First-principles data

When gaseous ReO2H (name: hydridodioxorhenium) is calculated with ωB97X-D3(BJ) (remark: a ground state's spin is unsure), the distance from central Re to ligand O is 1.693 angstrom, the internuclear separation R(Re–H) is 1.686 angstrom, the ∠H–Re–O is 114 ° and the angle subtended at Re by two O atoms is 128 °.
When gaseous ReO2(NH2) (name: amidodioxorhenium) is calculated with ωB97X-D3(BJ), the distance from central Re to ligand O is 1.684 angstrom, the internuclear separation R(Re–N) is 1.893 angstrom, the ∠N–Re–O is 121 ° and the angle subtended at Re by two O atoms is 119 °.
We ran ωB97X-D3(BJ) on gaseous ReO(NH2)⁻ (doublet, anion of: amidooxorhenium) (remark: a ground state's spin is unsure) and found that its internuclear separation R(Re–O) is 1.704 angstrom, its internuclear separation R(Re–N) is 1.965 angstrom and its ∠N–Re–O is 151 °.
When gaseous ReO3(NEtMe) is calculated with PBE0-D3(BJ), the R(Re-O), central atom-ligand is 1.697 angstrom, the R(Re-N), central atom-ligand is 1.895 angstrom, the intrinsic atomic orbital charge on the central Re is 2.02 e and the Q_Bader of the central Re is 2.85 e.
We ran ωB97X-D3(BJ) on gaseous ReOF3⁻ (doublet, anion of: trifluorooxorhenium) and found that its internuclear separation R(Re–O) is 1.684 angstrom, its smallest rhenium–fluorine internuclear separation (central atom to ligand) is 1.920 angstrom, its largest Re–F separation between centre and ligand is 1.926 angstrom, its smallest F–Re–F bond angle is 83 °, its largest F–Re–F bond angle is 167 ° and its smallest angle subtended at rhenium by its fluorine and oxygen neighbours is 97 °.